Task: estimate the r2SCAN+rVV10//rev-vdW-DF2 result for the reaction NbF5(g) + 9/2 SiH3N(CH3)2(g) → NbSi2(s) + 9/2 CH3NCH2(g) + 5/2 SiF2(g) + 9 H2(g) (remark: this method missed its lab check, putting depositions too far uphill).
Answer: electronic energy change of the reaction, ΔE 8.17 eV, free energy change of the reaction at 200 °C, 1 bar of each gas 0.64 eV, free energy change of the reaction at 300 °C, 1 bar of each gas -0.69 eV and free energy change of the reaction at 400 °C, 1 bar of each gas -2.02 eV

Q: What does RPBE//rev-vdW-DF2 give for the reaction Rh(acac)3(g) + 9 O2(g) → Rh(s) + 9 CO2(g) + 6 CO(g) + 21/2 H2(g) (acac: acetylacetonate) (remark: this method missed its lab check, putting depositions too far uphill)?
A: The electronic energy change of the reaction, ΔE is -27.67 eV, the free energy change of the reaction at 200 °C, 1 bar of each gas is -39.77 eV, the free energy change of the reaction at 300 °C, 1 bar of each gas is -41.83 eV and the free energy change of the reaction at 400 °C, 1 bar of each gas is -43.90 eV.

Task: estimate the RPBE//rev-vdW-DF2 result for the reaction Ti(N(CH3)2)3Cp(g) + 2 SiH4(g) → TiSi2(s) + 3 CH3NCH2(g) + 5/2 C2H4(g) + 3 H2(g) (remark: this method missed its lab check, putting depositions too far uphill).
Answer: electronic energy change of the reaction, ΔE 2.63 eV, free energy change of the reaction at 200 °C, 1 bar of each gas -1.52 eV, free energy change of the reaction at 300 °C, 1 bar of each gas -2.32 eV and free energy change of the reaction at 400 °C, 1 bar of each gas -3.12 eV

Task: estimate the optB88-vdW//rev-vdW-DF2 result for the reaction 2 Co(acac)2(g) + 9 AlH3(N(CH3)3)(g) → Co2Al9(s) + 5 N(CH3)3(g) + 4 CH3CHCH2(g) + 4 C2H4(g) + 4 HCN(g) + 8 CO(g) + 47/2 H2(g) (acac: acetylacetonate) (remark: this method missed its lab check, putting depositions too far uphill).
Answer: electronic energy change of the reaction, ΔE 19.71 eV, free energy change of the reaction at 200 °C, 1 bar of each gas -9.04 eV, free energy change of the reaction at 300 °C, 1 bar of each gas -14.20 eV and free energy change of the reaction at 400 °C, 1 bar of each gas -19.39 eV

Q: What does r2SCAN+rVV10//rev-vdW-DF2 give for the reaction MoH2Cp2(g) + 5 N2H4(g) → Mo(s) + 10 HCN(g) + 11 H2(g) (remark: this method missed its lab check, putting depositions too far uphill)?
A: The electronic energy change of the reaction, ΔE is 12.44 eV, the free energy change of the reaction at 200 °C, 1 bar of each gas is -0.62 eV, the free energy change of the reaction at 300 °C, 1 bar of each gas is -2.74 eV and the free energy change of the reaction at 400 °C, 1 bar of each gas is -4.89 eV.

Task: estimate the optB88-vdW//rev-vdW-DF2 result for the reaction CoCp(CO)2(g) + 5/2 H2(g) → Co(s) + CH3CHCH2(g) + C2H4(g) + 2 CO(g) (remark: this method missed its lab check, putting depositions too far uphill).
Answer: electronic energy change of the reaction, ΔE 0.81 eV, free energy change of the reaction at 200 °C, 1 bar of each gas 0.32 eV, free energy change of the reaction at 300 °C, 1 bar of each gas 0.16 eV and free energy change of the reaction at 400 °C, 1 bar of each gas 0.01 eV

Task: estimate the optB88-vdW//rev-vdW-DF2 result for the reaction Ru(PhEt)(chd)(g) + 5 CH3CH(CH3)OH(g) → Ru(s) + 5 CH3C(CH3)O(g) + 7 C2H4(g) (PhEt: ethylbenzene, chd: 1,3-cyclohexadiene) (remark: this method missed its lab check, putting depositions too far uphill).
Answer: electronic energy change of the reaction, ΔE 4.86 eV, free energy change of the reaction at 200 °C, 1 bar of each gas -1.23 eV, free energy change of the reaction at 300 °C, 1 bar of each gas -2.35 eV and free energy change of the reaction at 400 °C, 1 bar of each gas -3.45 eV

Task: estimate the RPBE//rev-vdW-DF2 result for deposition of solid Ir from gaseous IrF6 and CH3CH2OH by IrF6 + 3 CH3CH2OH → Ir + 3 CH3CHO + 6 HF, with all other species gaseous (remark: this method missed its lab check, putting depositions too far uphill).
Answer: electronic energy change of the reaction, ΔE -3.64 eV, free energy change of the reaction at 200 °C, 1 bar of each gas -7.58 eV, free energy change of the reaction at 300 °C, 1 bar of each gas -8.31 eV and free energy change of the reaction at 400 °C, 1 bar of each gas -9.04 eV

Task: estimate the RPBE//rev-vdW-DF2 result for the reaction ScCp3(g) + 63/5 Al(CH3)2Cl(g) → Al3Sc(s) + 33/10 AlCp(g) + 63/10 Al(CH3)Cl2(g) + 3/2 H2(g) + 87/5 CH3(g) (remark: this method missed its lab check, putting depositions too far uphill).
Answer: electronic energy change of the reaction, ΔE 34.16 eV, free energy change of the reaction at 200 °C, 1 bar of each gas 23.28 eV, free energy change of the reaction at 300 °C, 1 bar of each gas 21.41 eV and free energy change of the reaction at 400 °C, 1 bar of each gas 19.56 eV

Q: What does RPBE//rev-vdW-DF2 give for the reaction Ru(acac)2(CO)2(g) + 6 Al(C2H5)3(g) → RuAl6(s) + 2 CH3CCC(CH3)O(g) + 11 C2H4(g) + 7 C2H6(g) + 2 CO(g) + H2(g) + 2 H2O(g) (acac: acetylacetonate) (remark: this method missed its lab check, putting depositions too far uphill)?
A: The electronic energy change of the reaction, ΔE is 5.22 eV, the free energy change of the reaction at 200 °C, 1 bar of each gas is -7.58 eV, the free energy change of the reaction at 300 °C, 1 bar of each gas is -10.02 eV and the free energy change of the reaction at 400 °C, 1 bar of each gas is -12.42 eV.

Q: What does RPBE//rev-vdW-DF2 give for the reaction Cu(hfac)2(g) + 2 Al(CH3CH(CH2)CH3)3(g) → CuAl2(s) + 3/2 CF3CHCHC(CF3)O(g) + 6 CH3C(CH2)CH3(g) + HCHO(g) + 3/2 CO(g) + 3 HF(g) (hfac: hexafluoroacetylacetonate) (remark: this method missed its lab check, putting depositions too far uphill)?
A: The electronic energy change of the reaction, ΔE is 1.48 eV, the free energy change of the reaction at 200 °C, 1 bar of each gas is -7.03 eV, the free energy change of the reaction at 300 °C, 1 bar of each gas is -8.65 eV and the free energy change of the reaction at 400 °C, 1 bar of each gas is -10.27 eV.

Q: What does r2SCAN+rVV10//rev-vdW-DF2 give for the reaction 3 RhCp(CO)2(g) + 2 Si2H6(g) → Rh3Si4(s) + 3 CpH(g) + 6 CO(g) + 9/2 H2(g) (remark: this method missed its lab check, putting depositions too far uphill)?
A: The electronic energy change of the reaction, ΔE is -1.75 eV, the free energy change of the reaction at 200 °C, 1 bar of each gas is -6.99 eV, the free energy change of the reaction at 300 °C, 1 bar of each gas is -8.01 eV and the free energy change of the reaction at 400 °C, 1 bar of each gas is -9.01 eV.

Q: What does optB88-vdW//rev-vdW-DF2 give for the reaction Ta(N(CH3)2)5(g) + 2 SiH4(g) → TaSi2(s) + 5 HCN(g) + 9 H2(g) + 5 CH3(g) (remark: this method missed its lab check, putting depositions too far uphill)?
A: The electronic energy change of the reaction, ΔE is 18.13 eV, the free energy change of the reaction at 200 °C, 1 bar of each gas is 4.85 eV, the free energy change of the reaction at 300 °C, 1 bar of each gas is 2.56 eV and the free energy change of the reaction at 400 °C, 1 bar of each gas is 0.24 eV.

Task: estimate the optB88-vdW//rev-vdW-DF2 result for the reaction NiCp2(g) + 2 SiH4(g) → NiSi2(s) + 2 CpH(g) + 3 H2(g) (remark: this method missed its lab check, putting depositions too far uphill).
Answer: electronic energy change of the reaction, ΔE -2.04 eV, free energy change of the reaction at 200 °C, 1 bar of each gas -3.06 eV, free energy change of the reaction at 300 °C, 1 bar of each gas -3.27 eV and free energy change of the reaction at 400 °C, 1 bar of each gas -3.49 eV

Q: What does rev-vdW-DF2 give for the reaction Ru(C6H6)(chd)(g) + AlCl3(g) + 1/2 H2(g) → RuAl(s) + 2 C6H6(g) + 3 HCl(g) (chd: 1,3-cyclohexadiene) (remark: this method missed its lab check, putting depositions too far uphill)?
A: The electronic energy change of the reaction, ΔE is 0.71 eV, the free energy change of the reaction at 200 °C, 1 bar of each gas is -1.13 eV, the free energy change of the reaction at 300 °C, 1 bar of each gas is -1.46 eV and the free energy change of the reaction at 400 °C, 1 bar of each gas is -1.80 eV.

Q: What does r2SCAN+rVV10//rev-vdW-DF2 give for the reaction Pt(CH2CHCH2)2(g) + 2 SiH3Cl(g) → PtSi(s) + 2 CH3CHCH2(g) + SiCl2(g) + 2 H2(g) (remark: this method missed its lab check, putting depositions too far uphill)?
A: The electronic energy change of the reaction, ΔE is -1.92 eV, the free energy change of the reaction at 200 °C, 1 bar of each gas is -3.28 eV, the free energy change of the reaction at 300 °C, 1 bar of each gas is -3.57 eV and the free energy change of the reaction at 400 °C, 1 bar of each gas is -3.85 eV.

Q: What does rev-vdW-DF2 give for the reaction TiCl4(g) + 3 Al(CH3)3(g) → Al3Ti(s) + 5/2 C2H6(g) + 4 CH3Cl(g) (remark: this method missed its lab check, putting depositions too far uphill)?
A: The electronic energy change of the reaction, ΔE is 2.33 eV, the free energy change of the reaction at 200 °C, 1 bar of each gas is 2.09 eV, the free energy change of the reaction at 300 °C, 1 bar of each gas is 1.99 eV and the free energy change of the reaction at 400 °C, 1 bar of each gas is 1.90 eV.

Q: What does optB88-vdW//rev-vdW-DF2 give for the reaction 1/2 Co2(CO)8(g) + 6 SiH2Cl2(g) → CoSi2(s) + 4 SiHCl3(g) + 4 CO(g) + 4 H2(g) (remark: this method missed its lab check, putting depositions too far uphill)?
A: The electronic energy change of the reaction, ΔE is 1.55 eV, the free energy change of the reaction at 200 °C, 1 bar of each gas is -1.91 eV, the free energy change of the reaction at 300 °C, 1 bar of each gas is -2.55 eV and the free energy change of the reaction at 400 °C, 1 bar of each gas is -3.19 eV.

Q: What does optB88-vdW//rev-vdW-DF2 give for the reaction 2 NiCp2(g) + Si3H8(g) → Ni2Si(s) + 2 cyclo[CH(SiH3)CHCHCHCH](g) + 2 CpH(g) (remark: this method missed its lab check, putting depositions too far uphill)?
A: The electronic energy change of the reaction, ΔE is -3.64 eV, the free energy change of the reaction at 200 °C, 1 bar of each gas is -4.08 eV, the free energy change of the reaction at 300 °C, 1 bar of each gas is -4.20 eV and the free energy change of the reaction at 400 °C, 1 bar of each gas is -4.30 eV.

Task: estimate the rev-vdW-DF2 result for the reaction Rh(acac)(CO)2(g) + Al(C2H5)3(g) → RhAl(s) + CH3CCC(CH3)O(g) + CH3CHO(g) + 2 C2H4(g) + 2 CO(g) + 2 H2(g) (acac: acetylacetonate) (remark: this method missed its lab check, putting depositions too far uphill).
Answer: electronic energy change of the reaction, ΔE 3.95 eV, free energy change of the reaction at 200 °C, 1 bar of each gas -0.82 eV, free energy change of the reaction at 300 °C, 1 bar of each gas -1.67 eV and free energy change of the reaction at 400 °C, 1 bar of each gas -2.51 eV

Q: What does rev-vdW-DF2 give for the reaction 1/2 [CoCl2]2(g) + SiCl4(g) + 3 H2(g) → CoSi(s) + 6 HCl(g) (remark: this method missed its lab check, putting depositions too far uphill)?
A: The electronic energy change of the reaction, ΔE is 1.04 eV, the free energy change of the reaction at 200 °C, 1 bar of each gas is 0.09 eV, the free energy change of the reaction at 300 °C, 1 bar of each gas is -0.11 eV and the free energy change of the reaction at 400 °C, 1 bar of each gas is -0.31 eV.

Q: What does optB88-vdW//rev-vdW-DF2 give for the reaction 3 Mo(CO)6(g) + SiH3CH3(g) → Mo3Si(s) + 18 CO(g) + H2(g) + CH4(g) (remark: this method missed its lab check, putting depositions too far uphill)?
A: The electronic energy change of the reaction, ΔE is 13.76 eV, the free energy change of the reaction at 200 °C, 1 bar of each gas is 2.08 eV, the free energy change of the reaction at 300 °C, 1 bar of each gas is -0.15 eV and the free energy change of the reaction at 400 °C, 1 bar of each gas is -2.34 eV.

Task: estimate the RPBE//rev-vdW-DF2 result for the reaction W(CO)6(gas) + 4 SiH3Cl(gas) ⟶ WSi2(solid) + 2 SiCl2(gas) + 6 CO(gas) + 6 H2(gas) (remark: this method missed its lab check, putting depositions too far uphill).
Answer: electronic energy change of the reaction, ΔE 6.05 eV, free energy change of the reaction at 200 °C, 1 bar of each gas -0.12 eV, free energy change of the reaction at 300 °C, 1 bar of each gas -1.27 eV and free energy change of the reaction at 400 °C, 1 bar of each gas -2.42 eV